gas-phase ion-pair formation e⁻ + AlH(tBu) → Al(tBu)⁺ + H⁻ + e⁻ by r2SCAN-D4//ωB97X-D3(BJ) (remark: not checked against measurements) → thermochemical threshold energy at 0 K 8.33 eV
H-terminated Si(110) except at the reaction site, reaction GeH4(g) → GeH3* + H* (dissociative adsorption) at two bonded surface atoms (bare Ge and bare Ge), 1.25 nm² cell by r2SCAN+rVV10 (remark: not checked against measurements) → adsorption energy before reaction (negative if bound) -0.34 eV, reaction energy (from the separated reactants to the product) -1.88 eV
amorphous InGaZnO4 quenched at 270 K/ps, Ga atom (bonded to 4 O; 3.33 Å from the defect) at interstitial H (charge +1; as a hydroxyl; nearest metals Zn at 2.5 Å, In at 2.8 Å, In at 2.8 Å, Ga at 3.0 Å and In at 3.1 Å) by HSE06 on r2SCAN geometries (remark: such values missed their lab check; a learned potential made the glass) → quadrupole coupling C_Q of ⁷¹Ga 19.2 MHz
hydroxylated (111)-oriented MgO slab with 13.1 bridged OH groups per nm², Si atom (in C3H9Si; bonded to 3 C, and to O of the surface) of the adsorbed product of the step O-H* + SiMe3(NMe2) → O-SiMe3* + HNMe2, coverage 1.09 per nm² by HSE06 ΔSCF on r2SCAN+rVV10 geometries (remark: its lab check passed, but had no case like this; the product may have lower forms) → core-level Si 2p3/2 binding energy (from the vacuum level of the adsorbate-free surface, calibrated to one measured line) 104.19 eV
gaseous Mo(CO)5(OH2), name: aquapentacarbonylmolybdenum by ωB97X-D3(BJ) → Hirshfeld charge on the Mo atom 0.20 e, least positive Hirshfeld charge on one carbonyl ligand -0.15 e, most positive Hirshfeld charge on one carbonyl ligand -0.04 e, Hirshfeld charge on the aqua ligand 0.19 e
4H-silicon carbide, La replacing C, 4H polytype, hexagonal (h) C site, charge -1, La relaxed off the site by HSE06 (remark: from a small supercell, whose images affect the defect strongly) → on-site force constant of La (softest direction) 14.3 eV/Å², on-site force constant of La (intermediate direction) 16.0 eV/Å², on-site force constant of La (stiffest direction) 18.9 eV/Å²
reaction AlH(N(CH3)3)* → Al(N(CH3)3)* + H* on Al-terminated Al3Ta(110) by harmonic transition-state theory on RPBE//rev-vdW-DF2 (remark: the saddle has no imaginary mode on a rigid slab) → log10 of the forward rate constant in s⁻¹ (200 °C) 8.4, log10 of the forward rate constant in s⁻¹ (300 °C) 9.2, log10 of the forward rate constant in s⁻¹ (400 °C) 9.7, log10 of the backward rate constant in s⁻¹ (300 °C, per site at unit coverages) 10.5
methylated amorphous SiO2 (a model of SiOCH), with 2.8 Si-CH3 and 1.4 OH per nm², reaction O-H* + Ru(acac)2(CO)2 → O-Ru(acac)(CO)2* + Hacac (Ru(acac)2(CO)2 = bis(acetylacetonato)dicarbonylruthenium) at a full inhibitor layer of (dimethylamino)trimethylsilane (bound by SiMe3(NMe2) + H* → SiC3H9* + C2H7N; 0.7 per nm²), 1.45 nm² cell by ωB97M-V//r2SCAN+rVV10 (remark: not checked against measurements; one patch of a glass that a learned potential made; the slab may have a lower form) → reaction energy (from the separated reactants to the adsorbed products) 0.17 eV, reaction energy (from the separated reactants to the separated products) 1.56 eV
Hf0.5Zr0.5O2 in the polar orthorhombic Pca2_1 structure with Y replacing 12.5% and Ce replacing 6.25% of the cations, charge-balanced by vacancies on 3.12% of the O sites, stress-free, one quasi-random Hf13Zr13Y4Ce2O62 cell by r2SCAN+rVV10 (remark: the polar phase is strongly distorted; a more distorted form of the stress-free polar phase is lower) → mean Bader charge of Y 2.26 e, mean Bader charge of Hf 2.73 e, mean Bader charge of Zr 2.68 e, mean Bader charge of Ce 2.41 e, mean Bader charge of O -1.36 e
gas-phase reaction GaBr3 → GaBr2 + Br by a collision-limit estimate on ωB97M(2)//PBE0-D3(BJ) (remark: not checked against measurements) → log10 of an upper bound on the high-pressure rate constant in s⁻¹ (200 °C) -20.5, log10 of an upper bound on the high-pressure rate constant in s⁻¹ (300 °C) -13.9, log10 of an upper bound on the high-pressure rate constant in s⁻¹ (400 °C) -9.3
an N vacancy near the interface of Al2O3 on Al0.25Ga0.75N(0001), 4.0 Å into the Al0.25Ga0.75N from interface 1, the Ga face, (0001), of Al0.25Ga0.75N against Al2O3, at a site bonded to 2 Al + 2 Ga by HSE06 (remark: one site in one model; this method missed its lab check) → mass-weighted displacement ΔQ between the charge states (+3/+1) 7.1 amu^½ Å
amorphous Al2O3 surface bearing 7.2 OH groups per nm², reaction [C8H17S]* + Mo(CO)6 → [C8H17S]Mo(CO)5* + CO at a full inhibitor layer of 1-octanethiol (bound by OctSH + OH* → C8H17S* + H2O; 4.5 per nm²), less one molecule per cell,, 1.11 nm² cell by ωB97M-V//r2SCAN+rVV10 (remark: not checked against measurements; one patch of a glass that a learned potential made; the slab has a lower form) → reaction energy (from the separated reactants to the adsorbed products) 0.53 eV, reaction energy (from the separated reactants to the separated products) 0.69 eV
hydroxylated anatase TiO2(001) (4.7 terminal OH per nm²) with adsorbed InCl3, coverage 0.78 per nm², intact by r2SCAN+rVV10 (remark: the real surface's reconstruction is left out) → deformation energy of the surface 0.42 eV, deformation energy of the adsorbate 0.24 eV, interaction energy of the deformed adsorbate and surface -2.40 eV, nonlocal dispersion term of the adsorption energy -0.29 eV, zero-point energy change on adsorption 0.02 eV, highest harmonic wavenumber of the adsorbate 353 cm-1
F on O's site in amorphous Ga-Zn oxide (Ga:Zn = 1:2), at an O site originally bonded to Ga at 1.92 Å, Zn at 1.96 Å, Zn at 1.99 Å, Zn at 2.09 Å, Fermi level at the conduction band minimum, against ½F2 and ½O2 by DD-PBE0 (remark: a learned potential made the glass; not checked against measurements; one site in one model; the ion has left its site, so it's more like an interstitial near a neutral vacancy; includes a lasting rearrangement of the glass) → formation energy (charge -1) -0.95 eV
unsupported 8-cation-layer (101) slab cleaved from ferroelectric o-HfO2 (Pca21), polar axis c, bare by LDA on r2SCAN+rVV10 geometries (remark: not checked against measurements) → energy of the crystal that it was cut from relative to the bulk monoclinic (P21/c) phase 48.6 meV per cation
amorphous In-Ga-Zn oxide (In:Ga:Zn = 5:1:3), O atom (bonded to 2 In and 1 Ga; 2.64 Å from the defect) at an O vacancy holding two H (charge 0; as two H on metals; the missing O was bonded to 2 In and 1 Zn; nearest metals In at 2.1 Å, In at 2.1 Å, Zn at 2.2 Å, In at 3.2 Å and Zn at 3.2 Å) by r2SCAN (remark: not checked against measurements; a learned potential made the glass; with the core hole its sign may differ) → initial-state O 1s binding-energy shift (relative to its element's mean in the defect-free film) -0.25 eV, initial-state O 1s binding-energy shift (relative to the same atom without the defect) -0.05 eV
Ir(111), with a quarter layer of O in fcc hollows (2×2), C atom (bonded to 3 H and Al; one of 2 alike) of intact adsorbed AlMe2Cl, coverage 0.98 per nm² by r2SCAN on r2SCAN+rVV10 geometries (remark: at best metastable, as a reacted form is lower) → Bader charge of C (ground state) -0.70 e, Bader charge of C (with the core hole, counting its charge) -1.36 e, adsorbate's gain of Bader electrons with the core hole (which overstates the charge transfer) 0.26
gaseous Al(iBu)3⁺, doublet, cation of: triisobutylaluminium (TIBA) by ωB97X-D3(BJ) → shortest Al-C distance (center to ligand) 1.930 Å, longest Al-C distance (center to ligand) 2.227 Å, smallest C-Al-C angle 103 degrees, largest C-Al-C angle 149 degrees
hybrid organosilica glass (SiCOH) with CH2 substituted for one in four bridging oxygens (simulation cell Si32C16O48H32), reaction Si-C + H2 → Si-H + H-C of one molecule with one Si-C bond, at one 1.86 Å bond picked for a low transition state, with the attacked Si bonded to 1 O and 3 C, and the leaving C to 2 H and 2 Si at angles of 99°, 107° and 132° to the bond by rev-vdW-DF2 on r2SCAN+rVV10 geometries (remark: barely checked against measurements; the glass is a bond-switching model; other bonds change too; probably about 0.2 eV too low, to judge by coupled cluster on molecules) → transition-state energy (relative to the free gas and the empty glass) 2.68 eV, activation barrier (from the molecule's lowest state beside the bond) 2.64 eV
cyclo[CH2CH2CH2CH2CH2] adsorbed on Si-terminated C54-TiSi2(111) by detailed balance with unit sticking on rev-vdW-DF2 (remark: this method missed its lab check on binding energies) → log10 of the desorption rate constant in s⁻¹ (200 °C) 11.9, log10 of the desorption rate constant in s⁻¹ (300 °C) 12.4, log10 of the desorption rate constant in s⁻¹ (400 °C) 12.8
beta-ZrF4 (100), reaction Zr* + 4 F* + 2 HI(g) → Zr vacancy + ZrF2I2(g) + 2 HF(g) at a top Zr atom (originally bonded to 6 F), 1.54 nm² cell by ωB97M-V//r2SCAN+rVV10 (remark: r2SCAN+rVV10 missed its lab check on which materials etch) → overall reaction energy per atom removed 4.20 eV
β-silicon nitride, complex formed by C replacing Si and B replacing Si, charge +1, spin 1, about Cs symmetry, nucleus: C with 3 N at 1.37 to 1.39 Å, part of the defect, 2.85 Å from the atom with the most spin by r2SCAN on HSE06 geometries → net spin on the atom (in its Voronoi cell) 0.003 electrons
CCHCHCHCHO(ads) → CCHCHCHCO(ads) + H(ads) on the Rh(211) surface by harmonic transition-state theory on optB88-vdW//rev-vdW-DF2 (remark: the same calculation in rev-vdW-DF2 missed its lab check on barriers) → log10 of the forward rate constant in s⁻¹ (200 °C) 7.8, log10 of the forward rate constant in s⁻¹ (300 °C) 8.8, log10 of the forward rate constant in s⁻¹ (400 °C) 9.4, log10 of the backward rate constant in s⁻¹ (300 °C, per site at unit coverages) 5.1
gaseous RuH2(CO)⁺, doublet, rearranged, cation of: carbonyldihydridoruthenium by r2SCAN-D4//ωB97X-D3(BJ) (remark: a ground state's spin is unsure) → electronic energy of the quartet relative to the doublet 0.17 eV
MoBr(g) + e⁻ → Mo(g) + Br⁻(g) by B2GP-PLYP-D3(BJ)//ωB97X-D3(BJ) (remark: not checked against measurements) → thermochemical threshold energy at 0 K 0.08 eV
H-terminated Si(001)-(2×1) under −3.0% in-plane strain, reaction BH3(g) + H* → BH2* + H2(g) (exchange with a surface group; the two bonds swap partners) at a surface Si atom, 2.22 nm² cell by r2SCAN+rVV10 (remark: other bonds change too) → length of the new B-Si bond in the product 1.92 Å
COOH(ads) → CO2(ads) + H(ads) on the Co(0001) surface by RPBE//rev-vdW-DF2 → activation barrier from the adsorbed reactant 0.99 eV
H_O (one H on an O site) in amorphous Ga2O3, charge +1, with H bonded to Ga at 1.71 Å, Ga at 1.77 Å, and 2.65 Å from the nearest O by r2SCAN (remark: a learned potential made the glass; this method's wavenumbers just missed their lab check) → highest harmonic wavenumber of H 1509 cm-1, Bader charge of H -0.50 e
gallium nitride (GaN), W replacing Ga, net spin 0 μB at charge +3 and 1 μB at charge +2 by HSE06 (remark: from an extrapolated curve; such barriers missed their lab check, and real ones can be far lower) → classical capture barrier from the configuration-coordinate curves (electron capture at charge +3) 0.55 eV
adlayer of RhCp on Si-terminated MnP-type RhSi(011) (axes b < a < c), 1.58 nm² cell by r2SCAN+rVV10//rev-vdW-DF2 (remark: not checked against measurements; the surface itself rearranges; a forced packing, past saturation) → mean formation energy per adsorbate (5.1 per nm², against Rh(s), CH4(g) and H2(g)) 6.32 eV
scission of surface-bound C2H5 into surface-bound CH3 and CH2 on Cu(111) by optB88-vdW//rev-vdW-DF2 (remark: not checked against measurements) → reaction energy (each species adsorbed separately) 1.10 eV
bare Pd(111), surface Pd atom (bonded to 9 Pd, and to Mo of the adsorbate; level with the adsorbate-free surface's top heavy atom) beside the adsorbed product of the step MoO2Cl2 → MoO2Cl* + Cl*, coverage 0.95 per nm² by PBEsol ΔSCF on r2SCAN+rVV10 geometries (remark: its lab check passed, but had no case like this; the product may have lower forms) → core-level Pd 3d5/2 binding energy (from the Fermi level, calibrated to one measured line) 335.77 eV, core-level Pd 3d5/2 binding-energy shift (relative to the substrate's own line) 0.68 eV